Calculated properties

NaAgSe (space group P4/nmm) by r²SCAN+rVV10, averaged at 300 K => mean hole mass 0.64 mₑ